Computed values

compound & system & method & remark & thermodynamic transition level ε(+1/-1) relative to the valence band maximum at a hydrostatic volumetric strain of -1.5% [eV] & thermodynamic transition level ε(+1/-1) relative to the valence band maximum at a hydrostatic volumetric strain of +1.5% [eV] & (+1/-1) charge transition level above the VBM at -2% biaxial strain in the (001) plane [eV] & (+1/-1) charge transition level above the VBM at +2% biaxial strain in the (001) plane [eV] & defect level E(+1/-1) − Ev, uniaxially stressed along [100] to -1% strain [eV] & defect level E(+1/-1) − Ev, uniaxially stressed along [100] to +1% strain [eV] \\
\hline
monoclinic HfO₂ & (Y_Hf–S_O) defect complex, in its lowest form at each charge & HSE & not checked against measurements & 2.264 & 2.385 & 2.540 & 2.218 & 2.286 & 2.365 \\